Calculated properties

Q: What does GGA-PBEsol give for randomly distributed substitutional Sn on Ru sites in ruthenium (space group P6₃/mmc) (concentration of 12.0 per 100 host sites)?
A: The minimum interatomic distance r_min for Sn-Sn pairs is 2.78 Å, the closest Sn···Ru contact is 2.59 Å and the minimum interatomic distance r_min for Ru-Ru pairs is 2.50 Å.

Task: estimate the GGA-PBEsol result for randomly placed Sn atoms on Mo sites in Mo (space group Im-3m) (6.0 per 100 lattice sites).
Answer: minimum interatomic distance r_min for Sn-Sn pairs 2.87 Å, closest Sn···Mo contact 2.69 Å and minimum interatomic distance r_min for Mo-Mo pairs 2.56 Å